First-principles data

Q: What does DFT (r2SCAN) give for a (40$\bar{1}$)-oriented surface of Rb$_{2}$Sb$_{4}$O$_{11}$ (C2/m)?
A: The γ$_{surf}$ is 0.9 J/m².

Q: What does DFT (r2SCAN) give for a (110)-oriented surface of Mn$_{3}$Si (I$\bar{4}$)?
A: The γ$_{surf}$ is 1.4 J/m².